Simulation summary

CrB-type calcium monosilicide by BEEF-vdW => min. optical phonon freq. at Γ (imag. as negative) 142.2 1/cm
monoclinic PtSn2Se5S (space group Cm, monoclinic) by r2SCAN+rVV10 => mean Se–neighbor distance (3 nearest neighbors) 2.639 angstrom, mean S–neighbor distance (3 nearest neighbors) 2.529 angstrom
NaTaF6 (space group P42/mcm) by evGW0@PBEsol => theoretical direct band gap 11.36 eV
orthorhombic Tl4O4ClFI2 (space group Fmm2, orthorhombic) by vdW-DF2 => E_f -0.84 eV per atom